B2NAs (space group P-3m1, no. 164)
functional: vdW-DF-C09
density of states within about 0.2 eV of the Fermi level: 0.097 states/eV per atom